(112̄0) trigonal Ba₂CdZnO₂S₂ surface [P3m1, trigonal], film 10.2 angstroms in thickness by DFT-HSE06 → mean distance to the nearest neighbour 2.210 Å, distance between the film's outermost nuclei 8.587 Å, shortest distance between two atoms 1.838 Å
Cd2HgS2Te [I-4m2], (100) surface, 4.3 Å film by DFT (LDA) → calculated band gap 1.27 eV
orthorhombic SnZnCrSe₄ [Imma, orthorhombic], point defect Ga_Sn, site fraction 1/4 by DFT-r2SCAN → substitution energy -0.79 eV
monoclinic AuGaGeSe₄ [C2, monoclinic] by DFT (LDA) → calculated band gap 0.60 eV